Simulation summary

At the PBEsol+D3(BJ) level, BaILuO6 (P312) (ε_biax = +3% in the (0001) plane) shows a volume of 17 Å3/atom.
At the DFT (r2SCAN) level, TiMo2TaSi4 (Pmm2) (-1.5% uniaxial strain along [010]) shows a volume of 15 Å3/atom.
According to PET-OMAD-S (machine-learned potential), AlCaHfPt2 (I-4m2) has a volume of 20 Å3/atom.
According to TM, CdPb4Te5 (I4/m) has an E_form of -0.4 eV per atom.
According to DD-r²SCANH, Ag2GeMoN4 (I-4) (in the Na2GeMoN4 lattice) has a computed energy band gap of 2.1 eV.
According to DFT (r2SCAN), Al5Ir4Pt (P4/mmm) has a volume of 14 Å3/atom.
At the HSE12s level, Mn2N (P63/mmc) (+2.4% biaxial strain in the (0001) plane) shows a wavenumber of the lowest-lying optical phonon at the Brillouin zone centre (negative if imaginary) of 116.6 cm-1.
At the SevenNet-0 (machine-learned potential) level, AlSc2Si (Pmma) (remark: doubtful: it relaxed to a cell whose proportions differ from the given one's by over 8%) shows a volume of 19 Å3/atom.
At the DFT-PBEsol level, AuHfMoZr (P4mm) shows a direction-averaged resistivity scaling figure of merit (ρ0λ) of 10.28 10⁻¹⁶ Ω m², a resistivity–mean free path product in the basal plane of 10.25 10⁻¹⁶ Ω m², a ρλ along the c-axis of 10.32 10⁻¹⁶ Ω m², a Voigt-Reuss-Hill Poisson ratio ν_VRH of 0.362, a longitudinal wave velocity of the polycrystalline aggregate of 4.203 km s⁻¹ and a polycrystalline shear wave velocity of 1.955 km s⁻¹.
According to DFT (r2SCAN), AgInSe2 (P3m1) has a density of states within about 0.2 eV of the Fermi energy of 0.163 states/eV per atom, an average band velocity magnitude at EF of 2.671 10⁵ m/s and a ΔE (vs. I-42d phase) of 92.74 meV/atom.
According to DFT-PBEsol, GeTe3 (P4/mmm) has a bulk modulus K of 57 GPa.
At the HSE12 level, CuHfRh2 (P4/mmm) shows a computed energy band gap of 0.0 eV.
At the DFT (r2SCAN) level, AlO6RuSr2 (Fm-3m) (ε_biax = +0.5% in the (001) plane) (remark: not the ground state) shows a net magnetic moment μ of 0.3 Bohr magnetons per atom.
According to DFT-PBEsol, CdPd2Pt2 (Immm) (remark: without LO-TO splitting) has a highest optical phonon frequency at Γ of 191 cm-1.
According to DFT (r2SCAN), LiNi7 (Fm-3m) has a density of states within about 0.2 eV of the Fermi energy of 0.880 states/eV per atom, a spin polarization near the Fermi level of -68.98 % and a maximum spin magnetic moment on a single atom of 0.716 Bohr magnetons.
According to r²SCAN+D3(BJ), Al3PdTi2 (R-3m) has a net magnetic moment μ of 0.4 Bohr magnetons per atom.
At the hybrid DFT (HSE06) level, Mo8Ta (I4/mmm) shows a bulk modulus K of 279 GPa.
According to rev-vdW-DF2, GaO2SY (P4mm) has a volume of 16 Å3/atom.
According to DFT (r2SCAN), Ta2Re2S7Se (P3m1) (remark: doubtful: it includes the strain energy of another functional's geometry) has an E_form of -0.8 eV per atom.
At the DFT-PBEsol level, Cl6MnPt (R-3) shows a highest Γ-point phonon frequency of the simulation cell of 315.5 cm-1.
At the DFT (r2SCAN) level, half-Heusler BiLaPd shows a Voigt-Reuss-Hill Poisson ratio ν_VRH of 0.302, a longitudinal wave velocity of the polycrystalline aggregate of 3.681 km s⁻¹, a polycrystalline shear wave velocity of 1.960 km s⁻¹ and a Debye temperature ΘD from the average sound velocity of 215.5 K.
At the DFT (r2SCAN) level, Pd2ReTi3 (P4/mmm) shows a density of states within about 0.2 eV of the Fermi energy of 0.917 states/eV per atom.
According to r²SCAN+SOC, Pb6S5Se (P-3m1) has a volume of 27 Å3/atom.
At the hybrid DFT (HSE06) level, CsCl-type RuTi (-4.5% uniaxial deformation along [111], cell otherwise fixed) shows a density of states within about 0.2 eV of the Fermi energy of 0.166 states/eV per atom, an average band velocity magnitude at EF of 8.788 10⁵ m/s, an E(ε) − E(0) of 38.93 meV/atom and a uniaxial stress (tension positive) of -20.95 GPa.